Calculated properties

At the DFT-r2SCAN level, a substitutional In impurity at the Sn site (InSn) in a sheet of SnO (12.5% In-doped) shows a work function of 4.90 eV.
According to PBE+D3(BJ), CaH4CdO4 in P2/m, monoclinic (remark: without LO-TO splitting) has a highest zone-center phonon frequency of 3709 cm-1.
At the DFT-PBE level, D023-ZrGa3 in I4/mmm shows a formation energy of -0.49 eV/atom.
At the PET-MAD-S 1.6 (machine-learned potential) level, the neutral Ge vacancy (VGe) in GeSi5 in Imm2, orthorhombic (in the silicon-rich limit, using a cell of 30 atoms) shows a formation energy of 4.02 eV.
According to DFT-PBEsol, the (11-20) surface of BiAs in R3m (12.6 Å film) (remark: doubtful: this method may have relaxed the cell to another structure than the given one) has a surface energy of 0.50 J/m2.
At the DFT-PBE level, a substitutional Si impurity at the Ge site (SiGe) (8-fold site) in Co3Ge2 in P-6m2, hexagonal (1 out of 12) shows a density of states within about 0.4 eV of the Fermi level of 1.038 states/eV per atom, a spin polarisation near the Fermi level of -41.24 %, a net spin moment of the cell of 12.74 μB and a largest spin moment on one atom of 0.905 μB.
At the DFT-PBEsol level, the (11-20) face of rhombohedral LaOF (film thickness 8.0 Å) shows an ionization energy of 4.81 eV.
At the HSE06@PBE level, a substitutional N impurity at the O site (NO) (4-fold site) in InAlO3 in R32, rhombohedral (4.17% N-doped) (remark: doubtful) shows a calculated widest gap near the Fermi level of 2.089 eV.
According to DFT (LDA), the (10-10) face of IrPd3 in P-3m1, trigonal (film thickness 9.4 Å) has a density of states within about 0.2 eV of the Fermi level of 1.705 states/eV per atom.
According to MACE-MPA-0 (machine-learned potential), Mo2WO9 in Cmmm, orthorhombic has a shear modulus (Hill average) of 90.65 GPa, a Young's modulus (Hill average) of 227.2 GPa, a highest zone-centre vibration of the computed cell of 916.0 cm⁻¹, a Poisson's ratio (Hill average) of 0.253, a longitudinal speed of sound in a polycrystal of 7.711 km/s and a transverse speed of sound in a polycrystal of 4.433 km/s.
According to RPBE, HfGeZrTiO8 in P2 (remark: doubtful: it includes the strain energy of another functional's geometry) has a formation energy of -2.68 eV/atom.
At the SevenNet-0 (machine-learned potential) level, Hf6O in P-31c shows a formation energy of -0.73 eV/atom.